Simulation summary

Calculations on a 7-layer stack of MoS2 in AbA BcB CaC AbA BcB CaC AbA stacking (sites lettered from the bottom, anions in capitals) with optB86b-vdW (remark: not checked against measurements; this method probably binds layers somewhat too strongly) yield an interlayer binding energy per unit area per interface of 25.25 meV Å⁻².
With LAK on r²SCAN geometries, we obtain for an O atom (neighbours In at 2.13 Å (which has 5 O), In at 2.14 Å (5 O), In at 2.29 Å (5 O), In at 2.29 Å (5 O); 2.79 Å from the defect) at an O vacancy (charge +2; the missing O was bonded to 3 In and 1 Zn; nearest metals In at 2.0 Å, Zn at 2.2 Å, In at 2.2 Å, In at 2.9 Å and Zn at 3.1 Å) in amorphous InGaZnO_x (In/Ga/Zn molar ratio 10/1/1) (remark: such values missed their lab check; a learned potential made the glass; includes a lasting rearrangement of the glass) a ¹⁷O NMR quadrupolar coupling parameter C_Q of 2.31 MHz and a quadrupolar asymmetry parameter ηQ of 0.35.